[binary-encounter-Bethe (BEB) theory on G0W0 levels//ωB97X-D3(BJ)] gaseous NbO(OH)3, name: trihydroxooxoniobium (remark: not checked against measurements): σ_ion (total, electron impact, 12 eV) = 0.0108 Å², σ_ion (total, electron impact, 15 eV) = 1.17 Å², σ_ion (total, electron impact, 20 eV) = 3.60 Å², σ_ion (total, electron impact, 30 eV) = 7.17 Å², σ_ion (total, electron impact, 50 eV) = 10.6 Å², σ_ion (total, electron impact, 70 eV) = 11.8 Å²
[TASK on r2SCAN geometries] Zn₂SnO₄ (P₄₁₂₂) doped with 1.5×10^21 cm^-3 Ti on Zn sites (6.25% substitution), charge-neutral periodic doping, site bonded to 6 oxygen atoms, cell fixed to the undoped r2SCAN lattice, dopant site symmetry 2, no spin-orbit interaction (remark: not checked against measurements): Fermi level relative to the conduction band minimum of the undoped host at the same electron concentration with a jellium background = 1.301 eV
[HSE06 ΔSCF on r2SCAN+rVV10 geometries] clean (001)-oriented monoclinic HfO₂ surface, O atom (bonded to C and Si, and to 2 Hf of the surface) of intact adsorbed Si(OEt)4, areal coverage of 0.95 per square nanometer (remark: not checked against measurements; the surface is metastable, as it has a lower form; partly dissociated, with a bond stretched by over 18%; at best metastable, as a reacted form is lower): O 1s XPS chemical shift with respect to gaseous tetraethyl orthosilicate (O bonded to C and Si) = 0.07 eV
[DFT (LDA)] Pca2₁ HfO₂ with Si on 3.12% and Ce on 3.12% of the cation sites, zero pressure, single Hf₃₀SiCeO₆₄ SQS realization, uniform (no nucleation or domain walls) switching via Pbcm with through-plane O displacement past the cations (remark: the same calculation in r2SCAN+rVV10 missed its lab check; real films switch at far lower fields): forward-switching intrinsic E_c, from the steepest gradient of the energy–polarization path = 20.1 MV/cm, intrinsic coercive field from the maximum slope of the switching path, backward = 18.8 MV/cm
[r2SCAN+rVV10] Hf(NMe2)4 adsorbed on AlN(10-10), with one OH on each top Al and one H on each top N, 1.08 intact molecules per nm² (remark: not checked against measurements; the surface is metastable, as it has a lower form; at best metastable, as a reacted form is lower in r2SCAN+rVV10): adsorption energy E_ads (negative = exothermic) = -1.39 eV
[harmonic transition-state theory on optB88-vdW//rev-vdW-DF2] N₂H₄* → 2 NH₂* on Cp-precovered Ir(211) (1.6 Cp/nm²), cell cross-section 1.82 nm^2 (remark: the same calculation in rev-vdW-DF2 missed its lab check on clean surfaces' barriers): lg(k_fwd/s⁻¹) at 200 °C = 12.4, lg(k_fwd/s⁻¹) at 300 °C = 12.6, lg(k_fwd/s⁻¹) at 400 °C = 12.8, log10 of the reverse rate coefficient in s⁻¹ per surface site at 300 °C, for unit coverages of the reacting species = -10.1
[hybrid DFT (HSE06)] CuAu-I ordered InGaAs2 (space group P-4m2), Hf on Ga's site, an ordered alloy, in its lowest form at each charge (remark: not checked against measurements): charge-state +1 relaxation volume, Fermi level pinned to the valence band edge = 13.0 Å3, Ω_rel for q = +1 with E_F at the conduction-band minimum = 29.7 Å3, biaxial strain coefficient of the formation energy ((001) plane, tensile strain positive) in charge state +1, Fermi energy at the valence-band maximum = -107 meV/%, change in formation energy per unit tensile strain under uniaxial stress along [100] of the tetragonal cell, charge state +1, Fermi level at the valence band maximum = -52 meV/%
[RPBE//r2SCAN+rVV10] clean rutile TiO₂(110), reaction ZnEt2 → ZnEt* + Et* (dissociative adsorption), periodic surface cell, 1.15 nm² (remark: not checked against measurements; sensitive to the slab's thickness): ΔE_ads before reaction (negative if bound) = 0.53 eV, energy of reaction, from isolated reactants to product = 0.35 eV
[HSEsol] monoclinic Ga₂O₃, Hf–Mg complex (HfGa–MgGa), lowest-energy configuration for each charge state (remark: the supercell may bias an open shell's anisotropy; not checked against measurements): biaxial strain coefficient of the formation energy ((001) plane, tensile strain positive) in charge state +1, Fermi energy at the valence-band maximum = -182 meV/%, strain derivative of the defect formation energy under uniaxial tension along [100], charge state +1, Fermi level at the VBM = -40 meV/%
[r2SCAN ΔSCF on r2SCAN+rVV10 geometries] Ru(0001)-(2×2) with 0.25 ML of O in hcp sites, C atom (bonded to 3 H and C; 2.9 Å above the adsorbate-free surface's top heavy atom; one of 2 alike) of intact adsorbed SiH2(NEt2)2, areal coverage of 0.57 per square nanometer (remark: not checked against measurements; partly dissociated, with a bond stretched by over 18%; at best metastable, as a reacted form is lower; a bond of the surface opens): core-level C 1s binding-energy shift (relative to C bonded to 3 H and C in gaseous SiH2(NEt2)2, after adding the adsorbate-free surface's work function) = 0.04 eV, initial-state part of the C 1s shift (relative to C bonded to 3 H and C in gaseous SiH2(NEt2)2, after adding the adsorbate-free surface's work function) = 1.66 eV, final-state (screening) part of the C 1s shift (relative to C bonded to 3 H and C in gaseous SiH2(NEt2)2, after adding the adsorbate-free surface's work function) = -1.62 eV
[DFT-PBEsol] perovskite BaZrO3 with 1 Cd for Ba in 8 formula units, stress-free, space group Pm, pseudocubic axes a ≤ b ≤ c (remark: not checked against measurements): unit-cell edge length a = 4.155 Å, b-axis length = 4.166 Å, lattice constant c = 4.169 Å, unit-cell volume per formula unit (V/Z) = 72.17 Å3, mean bridging-anion bond angle between neighbouring octahedra = 165.4 deg, maximum deviation of the cell angles from 90° = 0.3 deg
[rev-vdW-DF2] surface reaction CH₃OH(ads) + I(ads) → CH₃O(ads) + HI(ads) on Mo(111) (remark: this method missed its lab check; the top lies below the separated reactants or products): transition-state energy relative to the separately adsorbed reactants = 1.30 eV
[DFT-PBEsol] (101)-oriented alpha-cristobalite SiO₂ with 4.9 Q3 Si-OH surface sites per nm², band of the bend of CH bonded to two C and Mg (mixed with the C-C stretch of CH bonded to two C and Mg; the highest in wavenumber of 4 such; 2 modes per cell) at the reacting site after the step O-SiMe3* + MgCp2 → O-Mg(C5H5)* + Si(C5H5)Me3 (earlier: SiMe3(NMe2) binds at O-H and loses NMe2 as HNMe2), supercell cross-section 1.6 nm² (remark: not checked against measurements; the product may have lower forms; rough, from few k-points): per-cell infrared absorption intensity summed over x and y in the surface plane = 1.2 km/mol
[DD-r2SCAN] monoclinic ZrO₂, Cl–La complex (ClO–LaZr), lowest-energy configuration for each charge state (remark: the supercell may bias an open shell's anisotropy; unreliable, as a carrier is only weakly bound; not checked against measurements): biaxial strain coefficient of the formation energy ((001) plane, tensile strain positive) in charge state -1, Fermi energy at the valence-band maximum = -494 meV/%, strain derivative of the defect formation energy under uniaxial tension along [100], charge state -1, Fermi level at the VBM = -115 meV/%
[DFT-PBEsol] bare Cu(111), band of the bend of CH bonded to two C (mixed with the bend of CH bonded to two C and Ru; bend of CH bonded to two C and Cu; one mode per cell) at the reacting site after the step RuCp2 → Ru(C5H5)* + C5H5*, 0.9 nm² cell (remark: such values missed their lab check in r2SCAN+rVV10; the product may have lower forms): ν̃_harm = 833 1/cm
[B2GP-PLYP-D3(BJ)//ωB97X-D3(BJ)] gaseous Fe(CO)4(NMe3), name: tetracarbonyl(trimethylamine)iron (remark: not checked against measurements; the double hybrid and the other functionals disagree; spin-contaminated): adiabatic electron affinity (anion is a weakly bound complex of fragments) = -0.30 eV